With r2SCAN meta-GGA, we obtain for tetragonal CoMoTa in I4mm (remark: doubtful) a lowest Γ-point phonon frequency excluding acoustic modes (imaginary reported as negative) of 119.2 cm⁻¹.
Calculations on Pt2Mg3 in P-3m1 with r2SCAN meta-GGA yield an E_form of -0.75 eV per atom.